First-principles data

Crystal & Symmetry & System & Method & Remark & Result \\
\hline
B20 CoSi & P2$_1$3, cubic & uniaxial [110] strain of +2.4%, laterally clamped & GGA-PBEsol & - & computed bandgap 0.00 eV \\
YScAg$_2$Ge$_2$ & P3m1, trigonal & - & LDA & - & computed bandgap 0.00 eV \\
BaPdNiAl & R3m, rhombohedral & - & r²SCAN & doubtful & ω$_p$ ∥ c 2.142 eV \\
Ba2MgAlBO6 & R3m & - & r2SCAN+D4 & - & atomic volume 13.3 Å³ per atom \\
K$_2$LiI$_2$Br & Immm, orthorhombic & - & HSE12 & - & computed bandgap 5.24 eV \\
Ca$_2$ZnO$_3$ & Cmc2$_1$, orthorhombic & - & GGA-PBEsol & - & atomic volume 14.5 Å³ per atom \\
Ga$_4$TeS$_3$Se$_2$ & Cm, monoclinic & - & PET-OMat-S (machine-learned potential) & - & E$_f$ -0.58 eV atom⁻¹ \\
BeCd$_3$Te$_2$Se$_2$ & Cmm2, orthorhombic & - & r²SCAN & - & m$_e$* 0.13 m_0 \\
Tl3In2Cl2Br3 & Cm & +1.2% biaxial strain in the (001) plane & r²SCAN & - & energy difference ΔE with respect to the unstrained lattice 0.585 meV atom⁻¹; avg. in-plane stress (+ = tension) 0.225 GPa \\
TiNiCuAl & F-43m, cubic & - & EAM (force field) & - & lowest Γ-point phonon frequency excluding acoustic modes (imaginary reported as negative) 161.7 cm-1 \\
Pt$_2$Al & Fm-3m, cubic & - & HSE & - & atomic volume 16.0 Å³ per atom \\
SnPb6S3Te4 & Cm & - & PET-MAD-S 1.6 (machine-learned potential) & - & isotropic shear modulus μ (Hill approximation) 13.17 GPa; VRH Young's modulus 33.60 GPa; ν (Hill average) 0.276; longitudinal sound velocity v$_l$ (polycrystalline) 2.431 km/s; aggregate shear-wave velocity V$_S$ 1.352 km/s; Θ$_D$ (elastic) 140.6 K \\
Mg$_3$Pt$_2$ZnGa$_3$ & P-62m, hexagonal & - & r2SCAN+SOC & - & atomic volume 16.2 Å³ per atom \\
V2WSi2 & P4/mbm & - & GGA-PBEsol & - & room-temperature resistivity 58.7 micro-ohm cm \\
MgMoRh$_2$ & P4/mmm, tetragonal & - & BLYP & doubtful & average electron speed at the Fermi level 4.537 10⁵ m/s \\
Y4ZnSi3 & P4/mmm & - & GGA-PBEsol & - & lowest Γ-point phonon frequency excluding acoustic modes (imaginary reported as negative) 74.80 cm-1 \\
Mg2La2Ag3AuIn2 & C2 & - & r²SCAN & without LO-TO splitting & top zone-centre optical mode 235 cm-1 \\
SrIn$_2$SnO$_6$ & R-3, rhombohedral & - & GGA-PBEsol & doubtful & harmonic average of the effective mass of holes over crystal directions 2.248 m_0 \\
AsTe$_2$ & C2/m, monoclinic & +3% shear, axes [001] and [010] & r²SCAN & - & energy difference ΔE with respect to the unstrained lattice 0.879 meV atom⁻¹; shear stress 0.288 GPa \\
Lu$_3$Pd$_6$AgAu$_2$ & C2/m, monoclinic & - & HSE & - & atomic volume 17.4 Å³ per atom \\
KAuS & Cmcm, orthorhombic & - & LDA & - & E$_f$ -0.78 eV atom⁻¹ \\
TiTa$_3$C$_2$ & P3m1, trigonal & - & mBEEF & - & atomic volume 13.3 Å³ per atom \\
PtIrGe$_2$ & Pmc2$_1$, orthorhombic & - & GGA-PBEsol & - & Θ$_D$ (elastic) 319.3 K \\
Cs$_2$ScAlTe$_4$ & C2, monoclinic & - & LDA & - & atomic volume 38.3 Å³ per atom \\